Calculated properties

| formula | symmetry | theory | formation energy from the elements [eV atom⁻¹] |
|---|---|---|---|
| Nb2GaC MAX phase | P63/mmc | r2SCAN | -0.6 |